Compound & Symmetry & Case & Functional & Remark & Result & experiment \\
\hline
ordered Ge$_{0.25}$Si$_{0.75}$ & #115 & Na interstitial, alloy with ordered site occupancies & DD-RSH-CAM + a hydrogenic model with r²SCAN's band mass & a lower state may be missing; this method missed its lab check & trap level E$_{t}$ − E$_{v}$ (+/0) 0.87 eV; donor ionization energy (+/0) 0.03 eV & - \\
interstitial O in amorphous InGaZnO4 & - & at a site where it rests at charge 0 as a peroxide ion, with O bonded to Ga at 1.94 Å, Ga at 2.32 Å, and O bonded to Ga at 1.89 Å, Zn at 2.27 Å, Zn at 2.36 Å & DFT-HSE06 & a learned potential made the glass; not checked against measurements, and a related check on crystals missed; one site in one model & trap level E$_{t}$ − E$_{v}$ (0/2-) 1.46 eV & - \\
monoclinic HfO2 & P21/c & Mo on Hf's site, net spin 2 μB at charge -2 and 1 μB at charge -3 & DD-r²SCAN & one charge is never the lowest (negative U) & trap level E$_{t}$ − E$_{v}$ (2-/3-) 6.27 eV; trap depth E$_{c}$ − E$_{t}$ (2-/3-) 0.31 eV & - \\
In on Sn's site in free-standing monolayer SnO & - & - & rev-vdW-DF2 & such values missed their lab check & trap level E$_{t}$ − E$_{v}$ (+/0) 0.24 eV; donor ionization energy (+/0) 2.81 eV; ε(+1/0) − E$_{vac}$ -5.35 eV; acceptor ionization energy (0/-) 1.21 eV; trap depth E$_{c}$ − E$_{t}$ (0/-) 1.84 eV; ε(0/-1) − E$_{vac}$ -4.37 eV & - \\
GaN & - & Ga-site Hg, N↑ − N↓ equivalent to 1 μB at q = 0 and 0 μB at q = -1 & DFT-r2SCAN & this method missed its lab check & acceptor ionization energy (0/-) 0.38 eV; trap depth E$_{c}$ − E$_{t}$ (0/-) 1.99 eV & GaN (P63mc): defect level above the valence band = 0.41 eV (for Hg, acceptor); GaN (wurtzite, P63mc): defect level above the valence band = 0.41 eV (for Hg, acceptor, Ga site, first of two levels) \\
(O$_{2}$)_Se substitutional defect in an isolated GaSe monolayer & - & - & r²SCAN+rVV10 & depends on the cell's size; such values missed their lab check & acceptor ionization energy (0/-) 2.63 eV; trap depth E$_{c}$ − E$_{t}$ (0/-) -0.04 eV; ε(0/-1) − E$_{vac}$ -3.45 eV; trap level E$_{t}$ − E$_{v}$ (-/2-) 3.11 eV; trap depth E$_{c}$ − E$_{t}$ (-/2-) -0.52 eV; ε(-1/-2) − E$_{vac}$ -2.97 eV & - \\
W-substitutional Si in freestanding ML 2H-WS$_{2}$ & - & - & r²SCAN+rVV10 + SOC & such values missed their lab check & trap level E$_{t}$ − E$_{v}$ (+/0) -0.18 eV; donor ionization energy (+/0) 1.89 eV; ε(+1/0) − E$_{vac}$ -5.90 eV; acceptor ionization energy (0/-) 0.90 eV; trap depth E$_{c}$ − E$_{t}$ (0/-) 0.81 eV; ε(0/-1) − E$_{vac}$ -4.82 eV & - \\
wurtzite CdSe & #186 & Mg interstitial & HSE06 + a hydrogenic model with r²SCAN's band mass & a lower state may be missing; spin-orbit coupling matters here, and is left out; this method missed its lab check & trap level E$_{t}$ − E$_{v}$ (2+/+) 1.52 eV; trap depth E$_{c}$ − E$_{t}$ (2+/+) 0.07 eV; trap level E$_{t}$ − E$_{v}$ (+/0) 1.57 eV; donor ionization energy (+/0) 0.02 eV & - \\